| crystal | space group | system | method | remark | ΔE for the lowest-energy site swap of two unlike atoms [eV] |
|---|---|---|---|---|---|
| CrB-type scandium monosilicide | - | elements: metals | PBEsol | - | 4.60 |
| GaKTe₂ | I4/mcm | elements: metals | r²SCAN+rVV10 | - | 3.32 |
| FeHgPt₂ | P4/mmm | elements: metals | r2SCAN | - | 0.99 |
| anduoite (ruthenium diarsenide) | - | elements: metals | r2SCAN | - | 5.71 |
| SrZn4 | I4/mmm | elements: metals | r2SCAN | - | 2.72 |
| lithium zinc nitride | Pnma | elements: metals | r2SCAN | - | 0.32 |
| Ac₂BiO₂ | Cmce | elements: metals | r2SCAN | - | 7.61 |
| CaNi₅ | Cmcm | - | r2SCAN | another defect is cheaper | 2.55 |
| FeSbTi | Pnma | - | r2SCAN | - | 1.62 |
| Co2VSi | Fm-3m | elements: metals | r2SCAN | - | 0.84 |
| BiLa₃MgO₄ | I4mm | elements: metals | r2SCAN | - | 1.73 |
| BeCo₅Ga₄ | P4/mmm | - | r2SCAN | - | -0.06 |
| NiPd | Fd-3m | elements: metals | r2SCAN | - | 0.77 |
| GdAl3 | Pm-3m | elements: metals | r2SCAN | - | 3.61 |
| Hf₄N₃Zn | P6₃/mmc | - | r2SCAN | - | 2.54 |
| Ag₂AlMg₂O₁₂V₃ | Cc | elements: metals | PBEsol | - | 0.05 |
| Mn5Ru6Sb5 | I-4 | elements: metals | r2SCAN | - | 0.94 |
| HfO₁₂V₄ | P2₁ | elements: metals | HSE06 | - | 0.77 |
| Mn2CoSi | P4/nmm | elements: metals | r2SCAN | - | 0.33 |
| HoPdSb | F-43m | elements: metals | r2SCAN | another defect is cheaper | 6.83 |
| GeTe₃Y | P-31c | - | r2SCAN | - | 2.02 |
| InIrRb₂S₂Te₂ | R-3m | elements: metals | r²SCAN+rVV10 | - | 1.59 |
| AsHgK | P6₃/mmc | elements: metals | r²SCAN+rVV10 | - | 1.40 |
| GeNb₂ | Pnma | elements: metals | r2SCAN | - | 4.21 |